Simulation summary

We ran HSE06 on a free-standing 2D crystal of indium telluride InTe (2L, θ = 0°, Te-over-hollow registry) and found that its computed direct gap Eg,dir is 1.657 eV.